Simulation summary

- CaLa₃N in Pm3̄m, no. 221: r²SCAN+rVV10 CIELAB lightness L* 81, redness (a*) 3, color parameter b* 11, chroma C* 11
- BaPd2Ge2 in Cmcm: DFT-r2SCAN CIELAB lightness L* 74, redness (a*) 3, color parameter b* 7, chroma C* 8